DFT results

monoclinic Al1 Cu1 La2 (P21/m) was studied in r²SCAN, where its colour CIELAB (L*) equals 82, its colour CIELAB (a*) equals -1, its colour CIELAB (b*) equals 4 and its colour CIELAB (C*) equals 4.

Mg2InSn3 (Cmmm) was studied in r²SCAN, where its permittivity at 633 nm (ε1) equals -30 and its permittivity at 633 nm (ε2) equals 21.